Formula; System; Method; Remark; Binding energy of the Co 2p3/2 photoemission line (zero at the Fermi level, calibrated using one measured line) [eV]
bare (0001)-oriented cobalt surface; "surface Co atom (bonded to 9 Co, and to Cl of the adsorbate; 0.1 Å above the adsorbate-free surface's top heavy atom; one of 2 alike) beside the adsorbed product of the step BCl3 → BCl2* + Cl*, adsorbed at an areal density of 1.19/nm²"; r2SCAN ΔSCF on r2SCAN+rVV10 geometries; "its lab check passed, but had no case like this; its calibration, in a metal, may not carry over; the product may have lower forms; about the mean of a spin-split line"; 778.30
bare (111)-oriented iridium surface; Co atom (bonded to 4 C, and to Ir of the surface) of intact adsorbed dicobalt hexacarbonyl tert-butylacetylene, adsorbed at an areal density of 0.63/nm²; PBEsol ΔSCF on r2SCAN+rVV10 geometries; "its lab check passed, but had no case like this; partly dissociated, with a bond stretched by over 18%; its calibration, in a metal, may not carry over; at best metastable, as a reacted form is lower; less sure for a transition metal in a compound"; 778.78
bare (111)-oriented copper surface; "Co atom (bonded to 4 C, and to 3 Cu of the surface; one of 2 alike) of intact adsorbed dicobalt hexacarbonyl tert-butylacetylene, adsorbed at an areal density of 0.67/nm²"; PBEsol ΔSCF on r2SCAN+rVV10 geometries; "its lab check passed, but had no case like this; partly dissociated, with a bond stretched by over 18%; its calibration, in a metal, may not carry over; less sure for a transition metal in a compound"; 779.42
CoSi2(111) without adsorbates, its outer trilayer consisting of one Co plane between two Si planes; "surface Co atom (bonded to 7 Si, and to Ru of the adsorbate; 0.7 Å below the adsorbate-free surface's top heavy atom) beside intact adsorbed RuO4, adsorbed at an areal density of 0.91/nm²"; PBEsol ΔSCF on r2SCAN+rVV10 geometries; "its lab check passed, but had no case like this; partly dissociated, with a bond stretched by over 18%; may be in another magnetic state; its calibration, in a metal, may not carry over; at best metastable, as a reacted form is lower; a bond of the surface opens"; 778.45